Calculated properties

crystal  symmetry  case  experiment  functional  remark  result
CeLaFe2Si2  P4mm, no. 99  point defect Sr_La, site fraction 1/4  -  LAK  -  density of states within about 0.4 eV of the Fermi level 1.028 states/eV per atom
tungsten (110)  -  film thickness 9.0 Å  work function 5.25 eV ((110) face, clean surface before Cs exposure)  LDA  -  work function 5.08 eV
Ag3Sn  Pmmn  -  -  PW91  -  density of states within about 0.2 eV of the Fermi level 0.275 states/eV per atom
tantalum (110)  Im-3m, no. 229  film thickness 16.3 Å  work function 4.8 eV (bcc, single crystal, (110) face, thermionic emission)  PBEsol  -  work function 4.83 eV
Li4AuCuSb2  R3m  -  -  PET-MAD-S 1.6 (machine-learned potential)  -  volume 16.6 Å³ per atom
InAl2Sb3 (11-20)  P3m1, no. 156  film thickness 8.8 Å  -  PBE  -  ionization potential 4.74 eV
WNbS2Se2  P3m1, no. 156  point defect P_S (next to 3 W), site fraction 1/8  -  r2SCAN+D3(BJ)+SOC  doubtful: it includes the strain energy of another functional's geometry  substitution energy 1.82 eV
Na3I2Br (11-20)  P-6m2, no. 187  film thickness 8.6 Å  -  HSE06  -  electron affinity 2.25 eV